Within r2SCAN+rVV10, wurtzite AlN alloyed with B at 16.7% of cation sites, where B-containing and B-free basal cation planes alternate (stress-free, Al40B8N48 cell) is found to have a mean Al charge state from Bader partitioning, positive for electron loss of 2.50 e, a mean B charge state from Bader partitioning, positive for electron loss of 2.21 e and a mean N charge state from Bader partitioning, positive for electron loss of -2.45 e.
Within ωB97M-V/SMD//B3LYP-D4 with 12 explicit outer waters, aqueous [CeF3(H2O)5]⁺ (dodecahedral, singlet) is found to have an intrinsic atomic orbital charge summed over the explicit outer waters of 0.45 e.
The reaction C4H12NOSi* + H2 → C4H13NOSi + H* at a full inhibitor layer of bis(dimethylamino)dimethylsilane (bound by SiMe2(NMe2)2 + H* → SiC4H12N* + C2H7N; 3.1 per nm²) on OH-terminated amorphous Ta2O5 (4.7 OH nm⁻²) (1.27 nm² cell, gas at 10 Pa) was studied in transition-state theory on HSE06-D3(BJ)//r2SCAN+rVV10 (remark: r2SCAN+rVV10 missed its lab check on layers' densities and losses; an unconfirmed saddle; one patch of a glass that a learned potential made; the slab has a lower form; with estimated vibrations), where its Arrhenius activation energy of the surface reaction starting from the adsorbed state at 250 °C equals 1.58 eV, its log10 of the first-order rate constant for reaction of the adsorbed species, in s⁻¹, at 250 °C equals -5.0, its log10 of the backward rate constant (s⁻¹) at 250 °C equals 11.8 and its lg of the reactive collision probability at the surface at 250 °C equals -18.0.
Within r2SCAN on r2SCAN+rVV10 geometries, a Cl atom (bonded to Mo; one of 2 alike) of intact adsorbed MoCl5 on Ru(0001), with a quarter layer of O in hcp hollows (2×2) (coverage 0.99 per nm²) (remark: at best metastable, as a reacted form is lower) is found to have a ground-state partial charge on Cl from Bader analysis of -0.49 e, a q_Bader(Cl) with the core hole (hole charge included) of 0.06 e and a number of electrons gained by the adsorbate on core-hole formation from Bader analysis, which overestimates the charge transfer of 0.72.
An O atom (bonded to 1 In, 1 Ga and 1 Zn; 2.83 Å from the defect) at interstitial H (charge -1; as H on metal; nearest metals In at 1.7 Å, In at 3.0 Å, Ga at 3.2 Å, In at 3.3 Å and Zn at 3.6 Å) in a-InGaZnO4 (low density, 4.75 g/cc) was studied in HSE06 on r2SCAN geometries (remark: such values missed their lab check; a learned potential made the glass; usually not the lowest form at this charge), where its ¹⁷O quadrupolar coupling constant C_Q equals 6.11 MHz.
the dissociation of adsorbed CH3OH into adsorbed CH3O and H on Br-precovered Mo(110) (6.2 Br atoms per nm²) (1.12 nm² cell) was studied in rev-vdW-DF2, where its O-H bond length in the transition state (breaking bond) equals 1.18 Å, its ν‡ (magnitude of the imaginary frequency, fixed slab) equals 1013 cm⁻¹, its net adsorbate charge at the transition state from Bader analysis equals -0.34 e and its ZPE difference between transition state and initial state equals -0.19 eV.
an adatom of H on free-standing monolayer 1T-ZrSe2 was studied in r2SCAN+rVV10 (remark: depends on the cell's size; not checked against measurements), where its binding energy of the free neutral atom to the sheet (positive if bound) equals 1.41 eV.
Within CCSD(T)//ωB97X-D3(BJ), the gas-phase dissociative ionization e⁻ + SeH(tBu) → SeH⁺ + tBu + 2 e⁻ (remark: not checked against measurements) is found to have a 0 K thermochemical threshold energy of 12.33 eV.
Within ωB97M-V//r2SCAN+rVV10, the reaction SiH3Me → SiCH5* + H* (SiH3Me = methylsilane) on dried non-crystalline SiO2 featuring exposed, strained Si sites and free OH groups at an areal density of 1.4 nm⁻² (1.45 nm² cell) (remark: r2SCAN+rVV10 missed its lab check on barriers; one patch of a glass that a learned potential made; the slab has a lower form) is found to have an activation energy from the adsorbed state of 0.48 eV and a ΔE‡ relative to the separated reactants of 0.02 eV.
Within PBE0-D3(BJ)//ωB97X-D3(BJ), the gas-phase dissociation InMe(tBu) → In(tBu) + CH3 (remark: not checked against measurements) is found to have a bond dissociation energy D_0 of 1.19 eV.
the third transition state in the aqueous cleavage of the Si-N bond of SiF3-NHSiH3 (a cluster model of silicon nitride) by OH⁻ (3 further explicit waters, etchant at 1 mol/L, associative path; at this point: H transfer) was studied in B3LYP-D4/C-PCM, where its Si–N_LG distance (LG: leaving group) equals 2.008 Å and its magnitude of the imaginary wavenumber equals 655 cm⁻¹.
Within detailed balance with unit sticking on r2SCAN+rVV10//rev-vdW-DF2, SiH3F on W(110) (remark: the same calculation in rev-vdW-DF2 missed its lab check on binding energies) is found to have a common logarithm of the desorption rate coefficient k_des in s⁻¹ at 200 °C of -17.6, a common logarithm of the desorption rate coefficient k_des in s⁻¹ at 300 °C of -11.6 and a common logarithm of the desorption rate coefficient k_des in s⁻¹ at 400 °C of -7.5.
cation-codoped polar orthorhombic Hf0.5Zr0.5O2 containing Gd (3.12% of cation sites) and Ta (3.12% of cation sites) (stress-free, one quasi-random Hf15Zr15GdTaO64 cell) was studied in r2SCAN+rVV10, where its CN_eff(Ta) equals 6.6, its mean bond distance of Ta to its bonded neighbours equals 2.046 Å, its CN_eff(O) equals 3.4 and its mean bond distance of O to its bonded neighbours equals 2.136 Å.
Within RPBE, the Σ59 (7-13)[11-2] symmetric tilt grain boundary in rock-salt TiN (remark: not checked against measurements) is found to have a grain boundary energy of 1.982 J m⁻².
Within transition-state theory on HSE06-D3(BJ)//r2SCAN+rVV10, the etch step (*Si)3SiH + HF(g) → (*Si)2SiHF + *SiH (HF breaking the Si-Si back bond) on Si(111) with a full layer of H, one on each top Si atom (1.15 nm² cell) (remark: r2SCAN+rVV10 missed its lab check on barriers) is found to have a base-10 logarithm of the forward rate per unoccupied site in s⁻¹, from the gas at 1 Torr, 25 °C of -27.2, a base-10 logarithm of the forward rate per unoccupied site in s⁻¹, from the gas at 1 Torr, 250 °C of -14.1, a base-10 logarithm of the forward rate per unoccupied site in s⁻¹, from the gas at 1 Torr, 600 °C of -7.1 and a lg(k/s⁻¹) at 25 °C, reactant already adsorbed of -20.3.
Within scalar-relativistic LDA, a two-atom system of uncharged B and Zr in free space (lowest electronic state found, relative to the separate atoms) (remark: not checked against measurements) is found to have an interatomic potential at 1.5 Å of -1.165 eV, an interatomic potential at 1.6 Å of -2.548 eV and an interatomic potential at 1.8 Å of -3.684 eV.